Simulation summary

At the r2SCAN+rVV10 level, the band of the antisymmetric Si-C stretch of CH3 bonded to Si (mixed with the motion of the slab's own bonds; rock of CH3 bonded to Si; 2 modes per cell) at the reacting site before the step O-SiMe3* + ZrCl4 → O-ZrCl3* + SiMe3Cl (earlier: SiMe3(NMe2) binds at O-H and loses NMe2 as HNMe2) on hydroxylated (101) face of α-cristobalite SiO2 with 4.9 OH nm⁻² present as single silanols (1.6 nm² supercell) shows an average length of the stretching bonds of 1.859 Å and a Cartesian harmonic force constant k coupling the two atoms along their bond of 15.3 eV/Å².